CaCr6S8 (R-3) by r²SCAN → magnetization M 0.00 μB per atom
CsAgH2 (I-42d) by r²SCAN → enthalpy of formation -0.13 eV per atom
Ag2Ba2TeSF2 (P4mm, #99) by r²SCAN → B0 51 GPa
Ir6CoFe (P4/mmm, #123) by r²SCAN → Drude plasma frequency 4.74 eV, rms band velocity at the Fermi level 3.88 ×10⁵ m/s, ρ·λ 9.46 ×10⁻¹⁶ Ω m², ωp,min 4.03 eV, maximum Drude plasma frequency 5.06 eV, resistivity scaling figure of merit ρλ for the best axis 8.50 ×10⁻¹⁶ Ω m²
AgCrTiS4 (P2/m) by r²SCAN → number of electrons in occupied 4d states per Ag atom 9.8, occupied Ag 4d band centre relative to the VBM -3.47 eV, number of electrons in occupied 3d states per Cr atom 4.7, occupied Cr 3d band centre relative to the VBM -2.33 eV, number of electrons in occupied 3d states per Ti atom 2.6, occupied Ti 3d band centre relative to the VBM -3.22 eV
PuLuRa2O6 (Fm-3m, #225) by r2SCAN+U → average Bader charge of Ra 1.61 e, average Bader charge of Lu 2.18 e, average Bader charge of Pu 2.56 e, average Bader charge of O -1.33 e
UPuN2 (R-3m) by r²SCAN → reflectance dip wavelength 630 nm, minimum reflectance of the dip 41 %
Y(CO3)F (P-62m) by HSE → computed minimum direct band gap 6.95 eV, computed band gap with SOC 6.62 eV